DFT results

| Compound | Symmetry | Case | Method | Remark | Result |
|---|---|---|---|---|---|
| Ru7IrO16 | Immm | dilute Si solute | r²SCAN | it replaces Ru | enthalpy of solution at saturation 1.28 eV; ΔV -7.9 Å³ per solute atom |
| AgBiS2 | R-3m | S on Bi's site, in the growth that favours it most | r²SCAN with HSE06 band edges | further charges may be stable | E_form (E_F at midgap) 1.07 eV |
| Cu₂ZnSiTe₃S(11-1) surface | Cm | terminated by Te over Si, from the bulk band edges | r²SCAN | - | IP 5.1 eV |
| SiGe | - | zinc hopping between interstitial positions, ordered zinc-blende, q=0 | r²SCAN | - | three-dimensional diffusion barrier 1.04 eV |
| Zr2Ti2GeSi | P4mm | (101) surface, ending in half a plane of Zr over Ti | r²SCAN | - | E_vac − E_F 3.3 eV |
| (FeₓGa₁₋ₓ)₂O₃ (x = 0.125) | R-3c | chemically disordered alloy | r²SCAN+U | - | volume per atom 10 Å^3/atom |
| Mn₃Fe₄V₆O₂₄(001) surface | P-1 | terminated by a half layer of O over Fe, from the bulk band edges | HSE06 | - | IP 7.0 eV |
| BaCO₃ | Pmmn | Liᵢ | r²SCAN with HSE06 band edges | further charges may be stable | PL band width W(300 K) for hole capture by the 0 state 1.10 eV |
| Ti2CoPd | P4/mmm | (102) surface, ending in Ti2CoPd over Ti2CoPd | r²SCAN | - | E_vac − E_F 4.0 eV |
| SbS₂(001) surface | C2/m | terminated by Sb over S, from the bulk band edges | r²SCAN+rVV10 | - | IP 4.9 eV |
| FeAs4 | C2221 | interstitial H, in the growth that favours it most | r²SCAN with HSE06 band edges | - | E_form (E_F at midgap) 1.29 eV |
| LaIr2Si2 | I4/mmm | (001) surface, ending in La over Si | r²SCAN | - | E_vac − E_F 2.4 eV |
| α-quartz SiO₂ | P3₂21 | V_Si–Zr_Si pair | r²SCAN | Zr_Si–v_Si(-2) can rearrange into a lower defect; Zr_Si–v_Si(-2) may not be converged; Zr_Si–v_Si(-4) can rearrange into a lower defect; Zr_Si–v_Si(-4) has rearranged away from the named sites; Zr_Si–v_Si(-4) may not be converged; Zr_Si–v_Si can rearrange into a lower defect | transition level (2-/4-) above E_v 4.98 eV |
| La2Ni2Al | C2/c | (110) surface, ending in Ni over La | r²SCAN | - | E_vac − E_F 3.0 eV |
| Sr₃W₂O₉ | C2/c | Srᵢ, under the most favorable growth conditions for the defect | r²SCAN with HSE06 band edges | further charges may be stable | E_form (E_F at midgap) 4.48 eV |
| Ge₄Se₃S | P-1 | La_Ge, most favourable growth environment for this defect, position 2i, (x, y, z) = (0.24, 0.87, 0.38) | r²SCAN+rVV10 with HSE06 band edges | further charges may be stable | E_form (E_F at midgap) 1.25 eV |
| AgScSnS₄(110) surface | Imma | terminated by a half layer of Ag over 2 S, from the bulk band edges | r²SCAN | - | E_vac − E_CBM 5.5 eV |
| zinc-blende InP | F-43m | Cd on In's site next to N on P's site | HSE06 | shallow levels aren't counted | equilibrium charge state over the whole gap -1 e |
| NaCu₄Sb₂(10-11) surface | R-3m | terminated by Cu over Sb | r²SCAN | - | vertical relaxation of surface copper (negative towards the centre of the slab) -0.19 Å |
| rutile TiO₂ | - | Ga_Ti–Ga_Ti pair | HSE06 | sensitive to the host's soft mode; Ga_Ti–Ga_Ti can rearrange into a lower defect | association energy (Fermi level at the host's own trapped hole's level, positive = bound) 0.16 eV; association energy (E_F at midgap, positive = bound) 0.14 eV; association energy (Fermi level at the host's own trapped electron's level, positive = bound) 0.14 eV; association energy (neutral pair from neutral constituents, positive = bound) 0.29 eV |
| Cr₂GaN MAX phase(0001) surface | - | terminated by a half layer of Ga over Cr | r²SCAN | - | vertical relaxation of surface gallium (negative towards the centre of the slab) 0.04 Å |
| CaCuAuSi₂(001) surface | I-4m2 | terminated by a half layer of Ca over Si | r²SCAN | - | E_vac − E_F 2.7 eV |
| clinopyroxene SrCoGe₂O₆(010) surface | - | terminated by 2 O over Sr, from the bulk band edges | r²SCAN+U | - | E_vac − E_CBM 3.6 eV |
| CdZn3Se4 | P-43m | Zn migration by the interstitial mechanism, charge: 2, path: the easiest | r²SCAN on a learned potential's paths | - | migration barrier E_m 0.80 eV |
| CrSbS4 | C2/m | - | r²SCAN+rVV10 | - | theoretical E_g 0.5 eV |
| Co₂Fe₀.₇₅V₀.₂₅Al | Fm-3m | chemically disordered alloy | r²SCAN | - | formation enthalpy -0.4 eV/atom |
| Lu2Cu2O5 | Pna21 | (001) surface, ending in half a plane of O over Cu, from the bulk band edges | HSE06 | - | E_vac − E_CBM 3.3 eV |
| BiScS₂ | P3m1 | - | r²SCAN+rVV10 | - | energy cost of exfoliation per unit area (ΔE_exf) 61.7 meV Å⁻²; layer exfoliation energy (ΔE_exf) 177 meV/atom; exfoliation energy without layer relaxation 75.1 meV Å⁻²; exfoliation energy for a more favorable stacking order 68.1 meV Å⁻²; N(E_F) of the monolayer 0.14 per eV per atom |
| MgZn3Se4 | P-43m | interstitial Zn | r²SCAN with HSE06 band edges | further charges may be stable | transition level (2+/0) above E_v 2.07 eV; transition level (2+/0) below E_c 0.56 eV |
| Ba₂MgBi₂ | Cmc2₁ | Biᵢ, under the most favorable growth conditions for the defect | r²SCAN+rVV10 with HSE06 band edges | further charges may be stable | E_form (E_F at midgap) 1.27 eV |
| CuV₆O₁₅(011) surface | P-1 | terminated by 2 O over Cu | r²SCAN | - | average surface energy of the two slab faces 0.30 J/m^2; average tensile surface stress (τ_11 + τ_22)/2 1.2 N/m |
| Hg₂ZnTe₃ | Cc | Hgᵢ | r²SCAN+rVV10 with HSE06 band edges | further charges may be stable | double donor level (2+/+) above E_v 0.65 eV; double donor level (2+/+) below E_c 0.01 eV; donor level (+/0) above E_v 0.66 eV; donor level (+/0) below E_c 0.00 eV |